Simulation summary

Crystal, Symmetry, Case, Functional, Remark, Result
UGe₃, "Pm-3m, no. 221", "(111) surface plane, 7.2 Å thick layer", PBEsol+SOC, -, surface energy per unit area 1.3 J/m^2
Ag₃Au₄Pd, "I4/mmm, no. 139", "(100) surface plane, 8.1 Å thick layer", HSE06, -, DOS near E_F (about ±0.2 eV) 0.221 states/eV per atom
Pd₂MgSr, "R-3m, no. 166", "(11-20) surface plane, 13.5 Å thick layer", LDA, doubtful: it includes the strain energy of another functional's geometry, surface energy per unit area 1.1 J/m^2
Ba2Ti3Se8, C2/m, "(110) surface, 13.2 Å film", HSE06, -, computed minimum direct band gap 1.676 eV
MnKCl₃, "P-1, no. 2", "neutral Cl vacancy (VCl) (site 3 of 3), 30-atom simulation cell, with respect to the elemental phases", PBEsol, -, E_f 3.7 eV
Ta3B2, P4/mbm, -, r2SCAN, -, DOS near E_F (about ±0.4 eV) 0.268 states/eV per atom
Y2Pt3PdGa2, P3m1, "neutral Ga interstitial, 32-atom cell, from the pure elements", r²SCAN+rVV10, doubtful: it includes the strain energy of another functional's geometry, E_f -0.1 eV
In₂ZnLa₃, "P4/mmm, no. 123", -, PBEsol, -, bulk elastic modulus 52 GPa